Within PBEsol, YAlO3 [R-3c] is found to have a lattice constant a of 5.257 Å, a cell parameter along the c axis of 12.60 Å, a calculated density of 5.417 g cm⁻³, an avg. NN distance rNN of 1.956 Å, a smallest first-neighbour distance of oxygen of 1.888 Å and a longest O bond length in the first coordination shell of 1.888 Å. As measured, YAlO3 (perovskite, Pnma) has a density of 5.35 g/cm³ (from unit-cell volume).
Within PBE+U, Co2OS [P-4m2] (NM calculation) is found to have a DOS near EF (about ±0.4 eV) of 0.631 states/eV per atom.
Within PBEsol, Ga6PNAs3Sb [Cm] ((010) in-plane biaxial strain of -1%) is found to have a calculated Eg of 0.00 eV.
Within PBEsol, hexagonal close-packed Al is found to have a calculated density of 2.748 g cm⁻³, an avg. NN distance rNN of 2.839 Å, a lattice constant a of 2.839 Å, a cell parameter along the c axis of 4.672 Å and an avg. NN distance at the Al site (12 neighbors) of 2.846 Å. As measured, Al (Fm-3m) has a density of 2698 kg/m³ (293 K).
Within r²SCAN, BiPb2ScO6 [Amm2] (same cell size and shape as ScPb2NbO6) is found to have an avg. NN distance rNN of 2.109 Å and an avg. NN distance at the Bi site (4 neighbors) of 2.033 Å.
Within PBE+D3(BJ), Sb2SiO5 [Imm2] is found to have a volume of 15.2 Å^3/atom.
ordered PtP1.75Sb0.25 [R3] was studied in LDA (remark: doubtful: it includes the strain energy of another functional's geometry), where its enthalpy of formation equals -0.66 eV/atom.
Within r²SCAN+rVV10, In3Te4 [R-3m] is found to have a DOS near EF (about ±0.2 eV) of 0.204 states/eV per atom.
Mn2Sb2Ga2O9 [Pbam] was studied in PBE+U, where its largest on-site spin moment equals 3.840 Bohr magnetons.
SnP3 [R-3m] was studied in PBEsol, where its lowest zone-center optical phonon frequency (negative if imaginary) equals 65.91 cm⁻¹.
Within PBE, ZnTi3 [Pm-3m] is found to have a calculated Eg of 0.00 eV.
GaAuLi2 [F-43m] was studied in PBEsol, where its lowest zone-center optical phonon frequency (negative if imaginary) equals 133.8 cm⁻¹.
Ni2LaSi [R-3m] was studied in PBEsol, where its enthalpy of formation equals -0.67 eV/atom.
Within PBE, Mg3CTe [Pm-3m] (-1.6% biaxial strain in the (001) plane) is found to have a volume of 17.8 Å^3/atom.
Within PBEsol, an atomically thin sheet of ordered Cd0.5Zn0.5Br2 is found to have an ionization potential (IP) of 7.03 eV.
Within PBE, FeCo2Pt [Cm] (-0.75% uniaxial strain along [001]) is found to have a lattice constant a of 8.965 Å, a b of 5.291 Å, a cell parameter along the c axis of 6.308 Å, a calculated density of 12.28 g cm⁻³, an avg. NN distance rNN of 2.526 Å and a smallest first-neighbour distance of cobalt of 2.483 Å.
Within PBE+D3(BJ), AlPd4TiI2 [Imm2] is found to have a volume of 20.0 Å^3/atom.
A sheet of HfZrSn2Se8 (+2.4% uniaxial strain in its plane, at right angles to a shortest lattice vector, other dimensions held) was studied in PBE, where its calculated Eg equals 0.00 eV.
Within PBE, wurtzite CdSe [P63mc] (-1% uniaxial strain along [0001]) is found to have a lowest zone-center optical phonon frequency (negative if imaginary) of 35.31 cm⁻¹.
Rb2SiF6 [Fm-3m] ([111] axis strained uniaxially by -1%) was studied in PET-MAD-S 1.6 (machine-learned potential), where its volume equals 16.4 Å^3/atom.
Tl4Ga4S3Se5 [P3m1] (+2% biaxial strain in the (0001) plane) was studied in PBE+D3(BJ), where its E_strain equals 4.468 meV per atom and its mean in-plane stress σ∥ (positive = tensile) equals 1.429 GPa.
Fe4EuKAs4 [P4/mmm] was studied in PBE+U, where its total magnetic moment per atom equals 0.70 μB per atom.
SnHfS4 [Imma] was studied in r²SCAN, where its enthalpy of formation equals -1.11 eV/atom.
HfAl2SrO6 [Imm2] was studied in PET-OMat-S (machine-learned potential), where its volume equals 10.6 Å^3/atom.